DFT results

Crystal	Symmetry	Case	Theory	Remark	Result
ZnBeS₂	P3m1	+3% uniaxial strain along [0001]	LDA (VWN)	-	hole eff. mass (directional harmonic avg.) 0.517 m0
AlScIn2N4	I-4m2	-	r2SCAN	-	hole eff. mass (directional harmonic avg.) 0.837 m0
BaFBr	P4/nmm	on the lattice of BaFCl	r2SCAN	-	hole eff. mass (directional harmonic avg.) 1.120 m0
scheelite WCaO₄	-	-	PBEsol	doubtful	hole eff. mass (directional harmonic avg.) 2.080 m0
BiLi₂Na	Fm-3m	-	WC	-	hole eff. mass (directional harmonic avg.) 0.114 m0
Al2PAs	P3m1	+1.2% biaxial strain in the (11-20) plane	PBE	-	hole eff. mass (directional harmonic avg.) 0.311 m0; strain energy E_s 2.995 meV atom⁻¹; mean in-plane stress σ_∥ (positive = tensile) 1.820 GPa
LiRbO	P4/nmm	-	LDA	doubtful	hole eff. mass (directional harmonic avg.) 1.349 m0
K2ICl	P4/mmm	-	PBEsol	-	hole eff. mass (directional harmonic avg.) 1.048 m0; G_VRH 7.34 GPa; VRH Young's modulus 18.76 GPa; largest normal-mode wavenumber at the simulation cell's Brillouin-zone center 149.1 cm-1; mixing enthalpy with respect to Fm-3m KCl and Fm-3m KI 51.17 meV atom⁻¹; ν_VRH 0.278
Sr₃BaS₄	Pm-3m	-	r2SCAN	-	hole eff. mass (directional harmonic avg.) 0.582 m0; G_VRH 32.26 GPa; VRH Young's modulus 79.77 GPa; largest normal-mode wavenumber at the simulation cell's Brillouin-zone center 234.0 cm-1; mixing enthalpy with respect to Fm-3m BaS and Fm-3m SrS 31.01 meV atom⁻¹; ν_VRH 0.236
BiCs₃	Fm-3m	-	PBE	-	hole eff. mass (directional harmonic avg.) 0.649 m0
2H-SiGe	-	-2.4% biaxial strain in the (0001) plane	r2SCAN	-	hole eff. mass (directional harmonic avg.) 0.199 m0; strain energy E_s 17.87 meV atom⁻¹; mean in-plane stress σ_∥ (positive = tensile) -5.726 GPa
rhombohedral YOF	-	-	PBEsol	-	hole eff. mass (directional harmonic avg.) 2.666 m0